Calculated properties

- MgO₃V (space group Cmcm, no. 63), (110)-oriented surface, film thickness 4.7 Å: DFT-r2SCAN total magnetic moment per atom 0.20 μB/atom